First-principles data

1. Ag3MnSc3S8 (R-3m): r2SCAN volume per atom 20.1 Å³ per atom
2. CaHf(AsO4)2 (I-4m2): r2SCAN K/μ 2.21, P-wave velocity VP 6.62 km s⁻¹, shear wave velocity 3.52 km s⁻¹, average sound velocity 3.93 km s⁻¹, θD 508 K, κph,min 1.4 W/mK
3. Y6BiSb3Se2 (C2/m): r2SCAN+rVV10 NN Y–Se separation 2.95 Å, NN Y–Sb separation 3.00 Å, NN Y–Bi separation 3.06 Å
4. Rb3SrCe2O6 (C2/m): r2SCAN+U on-site magnetic moment m_Ce 0.49 μ_B